Calculated properties

YCuZnP2 (P3m1, #156)
functional: r²SCAN
ε_∞: 15.60
lowest optical phonon frequency at Γ: 86 cm-1
maximum zone-center phonon frequency with LO-TO splitting: 350 cm-1

lithium cadmium vanadate (Cmcm, #63)
functional: r²SCAN
ε_∞: 3.82
minimum optical vibrational frequency: 98 cm-1
maximum zone-center phonon frequency with LO-TO splitting: 938 cm-1
frequency ω for in-phase motion of lithium and its periodic copies: 366 cm-1

LiRaCl3 (Pm-3m)
functional: r²SCAN
ε_∞: 3.17
lowest optical phonon frequency at Γ: 59 cm-1
maximum zone-center phonon frequency with LO-TO splitting: 342 cm-1
average frequency of the IR-active modes: 63 cm-1

Cs3HgBr5 (I4/mcm, #140)
functional: r²SCAN
ε_∞: 3.07

Th2GeN2Se2 (R-3m, #166)
functional: r²SCAN
ε_∞: 10.07
lowest optical phonon frequency at Γ: 46 cm-1
maximum zone-center phonon frequency with LO-TO splitting: 607 cm-1
average frequency of the IR-active modes: 59 cm-1

Na2PtS2 (C2/m)
functional: r²SCAN
ε_∞: 5.52

KBSe2 (Fddd)
functional: r²SCAN
ε_∞: 4.14

lithium cyanide (Pnma, #62)
functional: r²SCAN
ε_∞: 1.94
lowest optical phonon frequency at Γ: 56 cm-1
maximum zone-center phonon frequency with LO-TO splitting: 2174 cm-1
average frequency of the IR-active modes: 315 cm-1

CuScTe2 (P3m1, #156)
functional: r²SCAN
ε_∞: 13.55
lowest optical phonon frequency at Γ: 69 cm-1
maximum zone-center phonon frequency with LO-TO splitting: 247 cm-1
average frequency of the IR-active modes: 133 cm-1

ordered Rb1.25Na1.75LuF6 (P2, #3)
functional: r²SCAN
ε_∞: 2.02
lowest optical phonon frequency at Γ: 34 cm-1
maximum zone-center phonon frequency with LO-TO splitting: 487 cm-1

HgInTeCl3 (P21/m)
functional: r²SCAN
ε_∞: 4.65

ordered Ba0.5Sr0.5ThN2 (P-6m2, #187)
functional: r²SCAN
ε_∞: 7.41

monoclinic double perovskite strontium yttrium niobate
functional: r²SCAN
ε_∞: 4.23
lowest optical phonon frequency at Γ: 92 cm-1
maximum zone-center phonon frequency with LO-TO splitting: 780 cm-1
average frequency of the IR-active modes: 165 cm-1

beta-NaLiSO4 (P31c)
functional: r²SCAN
ε_∞: 2.25
minimum optical vibrational frequency: 67 cm-1
maximum zone-center phonon frequency with LO-TO splitting: 1219 cm-1
polar coupling factor 1/ε(∞) − 1/ε(0): 0.286

TlInBr2 (Fm-3m, #225)
functional: r²SCAN
ε_∞: 6.39

AgSCN (C2/c)
functional: r²SCAN
ε_∞: 4.41
lowest optical phonon frequency at Γ: 24 cm-1
maximum zone-center phonon frequency with LO-TO splitting: 2196 cm-1

KAuTe (Cmcm)
functional: r²SCAN
ε_∞: 5.24

YBi2O3Cl3 (P21/m, #11)
functional: r²SCAN
ε_∞: 4.82

SrF2 (Pnma)
functional: r²SCAN
ε_∞: 2.31
lowest optical phonon frequency at Γ: 60 cm-1
maximum zone-center phonon frequency with LO-TO splitting: 426 cm-1
average frequency of the IR-active modes: 158 cm-1
experimental value: SrF2 (fluorite, Fm-3m): electronic permittivity = 2.08

BiRhSe (P213, #198)
functional: r²SCAN
ε_∞: 26.94

K3CuI4 (I-43m, #217)
functional: r²SCAN
ε_∞: 3.52

BaHgI2 (Fm-3m, #225)
functional: r²SCAN
ε_∞: 5.30

cubic sodium selenoantimonate
functional: r²SCAN
ε_∞: 5.28
lowest optical phonon frequency at Γ: 55 cm-1
maximum zone-center phonon frequency with LO-TO splitting: 266 cm-1
average frequency of the IR-active modes: 66 cm-1

cesium fluoroborate (I4/mcm, #140)
functional: r²SCAN
ε_∞: 1.87
minimum optical vibrational frequency: 20 cm-1
maximum zone-center phonon frequency with LO-TO splitting: 1128 cm-1
width of the negative-permittivity region between 770 and 1250 cm⁻¹: 72 cm-1